Simulation summary

Within DFT (r2SCAN), Mg2Zn3Te5 (space group C2) is found to have a bulk modulus B_0 of 44 GPa.

Within DFT (r2SCAN), AlGaO2 (space group Ima2) is found to have a heat of formation of -2.2 eV per atom.

Within DFT (r2SCAN), SnIrMg2 (space group P6_3/mmc) is found to have a heat of formation of -0.5 eV per atom.

Nb3HfC4 (space group Cmmm) was studied in DFT (r2SCAN), where its D_calc equals 9.10 g/cc, its formation energy with respect to competing phases equals 3 meV per atom, its cohesion energy equals 7.77 eV per atom and its N(E_F) equals 0.36 per eV per atom.